Computed values

With PBE, we obtain for ordered Ga0.5Al1.5O3 in R3 (-1% [0001] uniaxial strain) an a of 4.882 Å, a c-axis lattice parameter of 13.11 Å, a density of 4.541 g/cm^3, a mean NN distance of 1.884 Å, a smallest first-neighbour distance of aluminum of 1.877 Å and a longest Al bond length in the first coordination shell of 1.998 Å.

With PBE, we obtain for Be5Zn in P6/mmm an average DOS within approximately ±0.2 eV of the Fermi level of 0.187 states/eV per atom, a polycrystalline shear modulus in the Voigt-Reuss-Hill approximation of 95.79 GPa, a VRH Young's modulus of 221.7 GPa, an elastic stiffness constant C11 of 223.7 GPa, an elastic stiffness constant C12 of 71.14 GPa and an elastic stiffness constant C13 of 24.90 GPa.

Calculations on Sc4CuAgAl2 in P4/mmm ((001) in-plane biaxial strain of +2%, no out-of-plane cell relaxation) with LDA yield a mean NN distance of 2.888 Å, a smallest first-neighbour distance of silver of 2.936 Å and a longest Ag bond length in the first coordination shell of 2.936 Å.

Calculations on CuPt-ordered InGaAs2 in R3m with PET-MAD-S 1.6 (machine-learned potential) yield an average volume per atom of 25.7 Å³ per atom.

Calculations on Pb2OTe in R-3m with PBE (remark: doubtful) yield an average DOS within approximately ±0.2 eV of the Fermi level of 0.024 states/eV per atom.

With HSE06@PBE, we obtain for ordered LiTa0.5Nb0.5O3 in R3 ([0001] axis strained by +3%, remaining dimensions unchanged) a computed electronic band gap of 5.41 eV.

With LAK, we obtain for LiAlSe2 in R3m a conduction-band effective mass of 0.22 m₀.

With rev-vdW-DF2, we obtain for ordered Zr1.5Ti0.5N in Pm an average DOS within approximately ±0.4 eV of the Fermi level of 0.537 states/eV per atom.

With r²SCAN, we obtain for Zr2TiVSi4 in Pmm2 (at 3 GPa) a computed electronic band gap of 0.00 eV.

Calculations on SiO2 in Pna21 (+2.4% [010] uniaxial strain) with PET-OMat-S (machine-learned potential) yield a total energy per atom referenced to zero strain of 1.582 meV atom⁻¹ and a uniaxial stress (tension positive) of 1.369 GPa.

With PBE, we obtain for ordered In0.75Ga0.25Te in I-42m a ΔH_f of -0.29 eV/atom.

With PBE+D3(BJ), we obtain for BiAlO3 in P63/mmc (using the LuAlO3 cell parameters) a hole effective mass (harmonic mean over directions) of 1.219 m₀.

Calculations on SnO2 in P42/nmc with LDA yield a lowest optical phonon frequency at Γ (imaginary shown as negative) of -54.62 1/cm.

Calculations on YSc2In3N6 in P3m1 (-1% biaxial strain in the (0001) plane) with PET-MAD-S 1.6 (machine-learned potential) yield a total energy per atom referenced to zero strain of 3.244 meV atom⁻¹ and a mean in-plane normal stress in the tension-positive convention of -4.291 GPa.

With PBEsol, we obtain for LiAuO2 in C2/c a conduction-band effective mass of 0.94 m₀.

Calculations on TeBr2 in P42/mnm with r2SCAN+D3(BJ) yield a hole effective mass (harmonic mean over directions) of 1.065 m₀.

Calculations on SrMgCl4 in R-3m with HSE06@PBE yield a computed electronic band gap of 5.09 eV.

With PBEsol, we obtain for ordered Hg0.5Zn0.5S0.625Se0.375 in Cm (+2% [100] uniaxial strain) a total energy per atom referenced to zero strain of 1.865 meV atom⁻¹ and a uniaxial stress (tension positive) of 1.318 GPa.

Calculations on Fe5Co3Pt2 in P4/mmm with rev-vdW-DF2 yield a net spin moment of 2.01 Bohr magnetons per atom.

Calculations on HfZrSe4 in Pc (+2% biaxial strain in the (010) plane) with PBE yield a computed smallest direct gap of 1.010 eV.

Calculations on MgIr2O4 in Fd-3m with PBEsol yield a polycrystalline shear modulus in the Voigt-Reuss-Hill approximation of 38.52 GPa, a VRH Young's modulus of 107.9 GPa, an elastic stiffness constant C11 of 228.2 GPa, an elastic stiffness constant C12 of 156.2 GPa and an elastic stiffness constant C44 of 40.29 GPa.

With MACE-MPA-0 (machine-learned potential), we obtain for TaMo3 in Pm-3n an average volume per atom of 16.6 Å³ per atom.

With GFN1-xTB (tight binding), we obtain for Bi3Te2Se in P3m1 ((0001) in-plane biaxial strain of -1.6%) a total energy per atom referenced to zero strain of 2.734 meV atom⁻¹ and a mean in-plane normal stress in the tension-positive convention of -0.923 GPa.

Calculations on Al5BN6 in R3 with PBEsol yield a hole effective mass (harmonic mean over directions) of 0.701 m₀.

Calculations on YScAlN3 in Imm2 (+3.6% [001] uniaxial strain) with TASK yield a computed smallest direct gap of 1.808 eV.

Experiment gives unstrained MnS (α, Fm-3m) an ordered moment of 5 μB (for Mn, 4.2 K). With PBE, we obtain for MnS in P63/mmc (-3.6% uniaxial strain along [0001]) a maximum site-projected spin moment of 3.881 Bohr magnetons, a total energy per atom referenced to zero strain of 9.332 meV atom⁻¹ and a uniaxial stress (tension positive) of -4.977 GPa.

With PBEsol, we obtain for PbSrTiZrO6 in F-43m (remark: doubtful) a conduction-band effective mass of 0.64 m₀.

With LDA, we obtain for MgAg2 in Immm (-0.75% [001] uniaxial strain) a lowest optical phonon frequency at Γ (imaginary shown as negative) of 110.9 1/cm.

As measured, unstrained TlSe (tetragonal, I4/mcm) has a density of 8.2 g/cm³. Calculations on TlSe in P63/mmc (+1% biaxial strain in the (0001) plane) with r²SCAN yield an a of 5.177 Å, a c-axis lattice parameter of 5.796 Å, a density of 6.995 g/cm^3, a mean NN distance of 2.898 Å, a smallest first-neighbour distance of selenium of 2.898 Å and a longest Se bond length in the first coordination shell of 2.989 Å.

Calculations on cubic ZrN with PBEsol (remark: without LO-TO splitting) yield an ω_max(Γ) of 501 1/cm.

Calculations on AsTaCl8 in P2 with r²SCAN yield a hole effective mass (harmonic mean over directions) of 2.058 m₀.

With PBE, we obtain for Mo3ReS4Se4 in Pm ((001) in-plane biaxial strain of -1.2%) a computed electronic band gap of 0.00 eV.